Computed values

## β-Si3N4(10-10) with 4.5 NH2 and 4.5 NH per nm², after adsorbing 1.5 HCl per nm², 1.32 nm² cell
HSE06//r2SCAN+rVV10 results
shift of the vacuum level from the unmodified surface (against the potential deep in the slab): 0.91 eV

## an O vacancy near the interface of amorphous La2O3 on amorphous SiO2, 1.2 Å into the amorphous SiO2 from interface 1, total charge +1, reaction: Si-H-Si → Si-Si + H on a nearby anion
r2SCAN + transition-state theory with a kT/h prefactor results
remark: one path at one site in one model; an end point may not be fully relaxed; the path dips below its end; the products have a lower arrangement; not checked against measurements
log10 of the zero-point-corrected reverse rate per second (at 125 °C): -6.9
log10 of the zero-point-corrected reverse rate per second (at 400 °C): 1.4

## amorphous In-Zn oxide (In:Zn = 1:2), Zn atom (bonded to 4 O at 1.96 to 1.99 Å), defect-free, quenched sample 4
HSE06 on r2SCAN geometries results
remark: such values missed their lab check; a learned potential made the glass
quadrupole coupling C_Q of ⁶⁷Zn: -10.6 MHz

## monoclinic gallium oxide, S_O defect, charge 0, at a 3-fold site of O, Cs symmetry, atom: the defect's S, with 3 Ga as neighbours
RPBE at r2SCAN's lattice results
single-atom (Einstein) wavenumber (stiffest axis, with all other atoms held): 442 cm-1

## H interstitial in amorphous Al-Sn-Zn-O (Al:Sn:Zn = 1:2:4), mean over sites
r2SCAN results
remark: a learned potential made the glass; not checked against measurements; the RPA puts such levels lower in energy; some of its traps are shallow in r2SCAN, and may ionise in a larger cell
transition level below conduction band (+1/-1): -0.46 eV

## Si(111), with one H on each top Si atom, then modified (added HCl: 3.5 per nm²), recoil ejection of SiH3 from the surface, kick along the outward normal to the group SiH3 as a whole, which has 1 Si-Si bond to the surface and whose Si lies 0.89 Å below the highest atom, 1.15 nm² cell at 0 K
HSE06 on r2SCAN geometries results
remark: the same calculation in r2SCAN missed its lab check on differences between elements' cohesive energies
frozen-atom removal energy (to take neutral SiH3 far away with every atom frozen): 3.04 eV

## CH3CH* → CH3* + CH* on the Al/Cu-terminated η2-CuAl(001) surface, indexed with b < c < a
harmonic transition-state theory on RPBE//rev-vdW-DF2 results
log10 of the forward rate constant in s⁻¹ (200 °C): -9.3
log10 of the forward rate constant in s⁻¹ (300 °C): -5.4
log10 of the forward rate constant in s⁻¹ (400 °C): -2.6
log10 of the backward rate constant in s⁻¹ (300 °C, per site at unit coverages): -6.8

## P on Si's site near the interface of SiO2 on the polar faces of 4H-SiC, 2.3 Å into the amorphous SiO2 from interface 2, the C face, (000-1), of 4H-SiC against SiO2, at a site bonded to 1 C + 3 O
HSE06 results
remark: one site in one model; a metastable level; this method missed its lab check
vertical level above valence band of 4H-SiC (charge 0 to -1): 2.82 eV
relaxation energy after the vertical transition (charge 0 to -1): 0.58 eV
vertical level above valence band of 4H-SiC (charge -1 to 0): 1.65 eV
relaxation energy after the vertical transition (charge -1 to 0): 0.59 eV
mass-weighted displacement ΔQ between the charge states (0/-1): 1.6 amu^½ Å

## tantalum disilicide (space group P6_222), freestanding 1.61 nm (10-10) film, 23 atomic layers, both faces Si-terminated and cut 0.66 Å above the next Si layer, 300 K, current along [1-210]
r2SCAN results
remark: not checked against measurements
ballistic conductance per width: 5.03 G₀/nm
ballistic conductance per cross-sectional area: 0.242 ×10¹⁵ S/m²
ratio to the bulk's ballistic conductance per area: 0.649
ratio to the bulk's conductivity (at the same constant relaxation time): 0.398

## alpha-cristobalite SiO2 (101) surface carrying 4.9 × 10¹⁴ single silanols/cm², band of the Si-O stretch of OH bonded to Si (mixed with the motion of the slab's own bonds; bend of OH bonded to Si; the higher in wavenumber of 2 such; 7 modes per cell) at the reacting site before the step Zr-O-H* + HfCl4 → Zr-O-HfCl3* + HCl (earlier: ZrCl4 binds at O-H and loses Cl as HCl, then H2O replaces the grafted group's Cl with OH, releasing HCl (three times)), 1.6 nm² cell
rev-vdW-DF2 results
mean length of the stretching bonds: 1.633 Å

## dissociative ionization of gaseous Cr(CO)4(OH2) by electron impact to give Cr(CO)4 + H2O⁺ + 2 e⁻
B2GP-PLYP-D3(BJ)//ωB97X-D3(BJ) results
remark: not checked against measurements
thermochemical threshold energy at 0 K: 13.70 eV

## adsorbed CH2C → adsorbed CHC + adsorbed H on θ-CuAl2(101) with Al/Cu termination
harmonic transition-state theory on r2SCAN+rVV10//rev-vdW-DF2 results
remark: the same calculation in rev-vdW-DF2 missed its lab check on barriers; the surface itself rearranges
log10 of the forward rate constant in s⁻¹ (200 °C): 1.9
log10 of the forward rate constant in s⁻¹ (300 °C): 3.9
log10 of the forward rate constant in s⁻¹ (400 °C): 5.2

## C grain boundary diffusion along the Σ9 (221)[1-10] symmetric tilt boundary in fcc Au
PBEsol results
remark: the same calculation in r2SCAN missed its lab check
segregation energy from its most stable site in bulk Au (negative if bound): -0.73 eV

## F adatom adsorbed above the outer S atomic plane of free-standing monolayer Janus 2H-WSSe
HSE06 results
most stable charge with Fermi level in mid gap: 0.00 e
highest stable charge: 1 e
lowest stable charge: -1 e

## quartz-type germanium dioxide, H_i–Al_Ge center, charge 0, atom: O with 1 H at 0.99 Å, 1 Ge at 1.82 Å and 1 Al at 1.89 Å, 1.0 Å from the defect
r2SCAN ΔSCF results
remark: such values missed their lab check
core-level O 1s binding-energy shift (relative to the perfect crystal): 2.08 eV
initial-state part of the O 1s shift (relative to the perfect crystal): 1.40 eV
final-state (screening) part of the O 1s shift (relative to the perfect crystal): 0.68 eV

## interstitial B at the tetragonal WSi2(110)/N-terminated TiN(111) interface, one solute atom per 0.71 nm², matched at 4:9 surface cells, rotated by 0.2°, TiN strained by 1.2% and 0.4%
r2SCAN results
remark: not checked against measurements; an idealized interface, with no sites tried inside the TiN
segregation energy from an interstitial site in bulk WSi2 (negative if bound) (most stable site): -2.51 eV

## gaseous CrO2(NMe2)2, name: bis(dimethylamido)dioxochromium
ωB97M-V without VV10//ωB97X-D3(BJ) results
dipole moment: 4.40 D

## otherwise hydrogen-covered GaN(000-1) surface, reaction C2H5* + H* → C2H6(g) (recombinative desorption) at two neighbouring top atoms (N-C2H5 and N-H), H on three top atoms in four, 1.05 nm² cell
r2SCAN+rVV10 results
remark: not checked against measurements; its electronic state is in doubt
reaction energy (to the adsorbed products, before desorption): 3.55 eV
desorption energy of the gaseous product: 0.28 eV

## Al3Pt2 (space group P-3m1), freestanding 0.52 nm (0001) film, 5 atomic layers, both faces Al-terminated and cut 0.97 Å above the next Pt layer
r2SCAN results
remark: this method missed its lab check on elements' work functions
work function: 4.51 eV

## gaseous GeCl3(Me-amd), name: trichloro(N,N'-dimethylacetamidinato)germane
binary-encounter-Bethe (BEB) theory on Hartree-Fock orbitals with an ωB97M-V threshold results
remark: this method missed its lab check
peak total electron-impact ionization cross section: 25.2 Å²

## SiO2 on InGaZnO4 (both amorphous, model 2), O atom (bonded to 2 Ga at 1.96 to 2.09 Å, 1 Zn at 1.98 Å and 1 In at 2.08 Å; 2.5 Å from the defect's centre; 3.4 Å into the amorphous InGaZnO4 from the interface) at an O vacancy with 2 N in place of 2 O beside it (charge 0; 2.6 Å into the amorphous InGaZnO4 from the interface) in a stack
PBEsol ΔSCF on HSE06 geometries results
remark: atoms' shifts narrowly missed their lab check; one small model of the interface; includes a wider rearrangement of the stack; atoms move off their sites
core-level O 1s binding-energy shift (relative to the mean line inside the amorphous InGaZnO4 without the defect): 0.09 eV
initial-state part of the O 1s shift (relative to the mean line inside the amorphous InGaZnO4 without the defect): 0.13 eV
final-state (screening) part of the O 1s shift (relative to the mean line inside the amorphous InGaZnO4 without the defect): -0.04 eV

## amorphous Ga-Zn oxide (Ga:Zn = 2:1), Ga atom (bonded to 4 O; 3.90 Å from the defect) at interstitial H (charge -1; as H on metal; nearest metals Ga at 1.6 Å, Zn at 2.1 Å, Zn at 2.8 Å, Ga at 2.9 Å and Zn at 3.5 Å)
r2SCAN results
remark: such values missed their lab check; a learned potential made the glass; usually not the lowest form at this charge; includes a lasting rearrangement of the glass
quadrupole coupling C_Q of ⁷¹Ga: 33.3 MHz
field-gradient asymmetry η: 0.32

## 4H-SiC (space group P63mc), interstitial Ta, 4H polytype, charge +2, spin 1/2, about Cs symmetry, nucleus: C with 3 Si at 1.84 to 1.93 Å and 1 Ta at 2.03 Å, 2.03 Å from the atom with the most spin
HSE06 results
principal ¹³C hyperfine value (smallest in size): 12.2 MHz
principal ¹³C hyperfine value (middle in size): -13.4 MHz
principal ¹³C hyperfine value (largest in size): -18.5 MHz
core-polarization part of the isotropic ¹³C hyperfine coupling: -7.48 MHz

## the reaction Rh(Me-amd)(CO)2* → Rh(CO)2* + Me-amd* on Rh(111) precovered with 23.5 B per nm², 1.57 nm² cell, Me-amd: N,N'-dimethylacetamidinate
harmonic transition-state theory on r2SCAN+rVV10//rev-vdW-DF2 results
remark: the same calculation in rev-vdW-DF2 missed its lab check on clean surfaces' barriers; the surface itself rearranges; an adsorbed state may be short-lived; the layer has a lower arrangement that the search missed; the search may have missed a lower arrangement of the layer; DFT didn't follow the whole path; the slab's lower magnetic state isn't used; may be too fast, as any rise to the separated fragments isn't counted
log10 of the forward rate constant in s⁻¹ (200 °C): 7.2
log10 of the forward rate constant in s⁻¹ (300 °C): 8.4
log10 of the forward rate constant in s⁻¹ (400 °C): 9.2

## amorphous InGaZnO4 of low density (5.24 g/cm³), O atom (neighbours Ga at 1.84 Å (which has 4 O), Ga at 1.97 Å (5 O), Zn at 2.03 Å (5 O), In at 2.64 Å (5 O); 2.25 Å from the defect) at an O vacancy (charge +2; the missing O was bonded to 1 In and 2 Ga; nearest metals Ga at 2.0 Å, In at 2.6 Å, Zn at 2.8 Å, Ga at 2.8 Å and Ga at 3.2 Å), 1 eV broadening, energy scale calibrated to ZnO's measured peak
LAK with a full core hole on r2SCAN geometries results
remark: such values missed their lab check; a learned potential made the glass; includes a lasting rearrangement of the glass
onset of the O K-edge absorption (where the cross-section reaches 0.25 Mb): 532.13 eV
centroid of the O K-edge absorption (over 528 to 548 eV): 538.69 eV
peak energy of the O K-edge absorption (1st of 2 peaks): 534.0 eV
peak energy of the O K-edge absorption (2nd of 2 peaks): 539.9 eV

## Ge (space group Fd-3m), Mn on Ge's site at the 30° Shockley partial, Burgers vector 1/6⟨112⟩, line along ⟨110⟩, glide plane (111), core structure: glide set, with its core atoms paired along the line, one defect per 16.1 Å of line
r2SCAN results
remark: not checked against measurements
transition level above the bulk valence band (0/-1, in the bulk): 0.13 eV
transition level above the bulk valence band (-1/-2, in the bulk): 0.29 eV

## aqueous [BaCl(H2O)7]⁺, dodecahedral, singlet
ωB97M-V/SMD//B3LYP-D4 with 12 explicit outer waters results
remark: a structure keeps a stray imaginary mode
total intrinsic atomic orbital charge on the outer waters: 0.25 e

## wurtzite GaN co-doped with Ca (8.33% of cation sites) and Ti (8.33% of cation sites), (0001) film at +2% biaxial strain, one quasi-random Ga40Ca4Ti4N48 cell, uniform polarization reversal through the layered hexagonal structure
r2SCAN+rVV10 results
volume per cation site (at the transition state): 22.56 Å³
c/a ratio (at the transition state): 1.445
calculated band gap (at the transition state): 1.81 eV

## C-type yttrium oxide, Sb_Y defect, on the Y site with 6 O neighbours at a mean 2.28 Å, net spin 0 μB at charge 0 and 1 μB at charge -1, in a metastable form at charge -1
HISS results
remark: one charge is never the lowest (negative U); the carrier changes its orbital on the way; from an extrapolated curve; such barriers missed their lab check, and real ones can be far lower
classical capture barrier from the configuration-coordinate curves (electron capture at charge 0): 0.21 eV
Marcus capture barrier (electron capture at charge 0): 0.18 eV

## the transition state of the gas-phase oxidative addition Pt(CH3)2(CO)2 + H2O → PtH(CH3)2(OH)(CO)2, singlet path
ωB97X-D3(BJ) results
O-H distance (breaking bond): 1.52 Å
O-H Mayer bond order (breaking bond): 0.31
Pt-O distance (forming bond): 2.16 Å
Pt-O Mayer bond order (forming bond): 0.50
Pt-H distance (forming bond): 1.63 Å
Pt-H Mayer bond order (forming bond): 0.56

## hexagonal La2O3(0001) hydroxylated to 10.0 OH groups/nm², C atom (bonded to 3 H and O) of intact adsorbed MeOH, coverage 0.83 per nm²
r2SCAN+rVV10 results
remark: one of several forms of this termination; the surface is metastable, as it has a lower form; a bond of the surface opens
shortest bond length C-H: 1.09 Å
longest bond length C-H: 1.10 Å
bond length C-O: 1.42 Å
height above the adsorbate-free surface's top heavy atom: 1.3 Å

## HO2⁻ attack on the Ti-N bond of TiF3-NH2 in water, with the O-O bond of HO2⁻ kept intact (cluster model of an oxidised Ti nitride surface), 3 further explicit waters, etchant at 1 mol/L, a path on which the metal first binds the new group
LC-ωPBE-D3(BJ)/SMD//B3LYP-D4 results
remark: this method missed its lab check; includes the metal's uptake of water; the metal may hold too few waters
Gibbs energy of the reactant complex relative to the separated reactants (25 °C): -147.1 kJ/mol
Gibbs energy of the first transition state relative to the separated reactants (Ti-O forms, 25 °C): -113.8 kJ/mol
Gibbs energy of the intermediate relative to the separated reactants (with the bond whole and a new group other than water on the metal, 25 °C): -145.2 kJ/mol
Gibbs energy of the second transition state relative to the separated reactants (Ti-N breaks, 25 °C): -107.3 kJ/mol
Gibbs energy of the product complex relative to the separated reactants (25 °C): -165.5 kJ/mol